Calculated properties

Ni3Li2F8 (P4332, #212), couplings: orders-hse06, transition: Curie, tesla: 5
functional: classical Monte Carlo in a field (on HSE06's couplings and r2SCAN+U's moments)
peak entropy change in 5 T: 40.8 J/(kg K)
peak entropy change in 5 T per volume: 158.6 mJ/(cm³ K)